Calculated properties

According to RPBE on r²SCAN geometries, a Ga interstitial defect (Ga$_\text{i}$) in orthorhombic NiSi (nickel monosilicide) (Pnma) (remark: not checked against measurements; it pushes an atom of Ni off its site) has an E$_{sol}$(Ga) vs. bulk Ga of 2.60 eV.
At the DD-PBE0 on r²SCAN geometries level, an extra Mo atom in amorphous Zr2Al2O7 (charge +6, Fermi level at mid-gap, mean over cells' lowest sites) (remark: not checked against measurements; a learned potential made the glass) shows a formation energy with μ_Mo set to the energy of an isolated Mo atom of -2.29 eV.
At the HSE06 on r²SCAN geometries level, an extra Mo atom in amorphous In2O3 (charge 0, mean over cells' lowest sites) (remark: not checked against measurements; a learned potential made the glass; an electronic state is unsure; charge or spin leaves the guest in some cells) shows a formation energy with μ_Mo set to the energy of an isolated Mo atom of -5.19 eV.
According to optB86b-vdW on r²SCAN geometries, Co on C's site in NbC (Fm-3m) (rich limits set by the pure elements or spontaneous vacancies, ignoring other compounds) (remark: not checked against measurements) has a dissolution energy of Co from bulk Co (Nb-rich) of 2.30 eV and a dissolution energy of Co from bulk Co (C-rich) of 2.42 eV.